LuTaO4 (001) surface (I41/a), outermost layer 2 O, subsurface LuTa, from the bulk band edges
functional: HSE
ionisation energy: 8.7 eV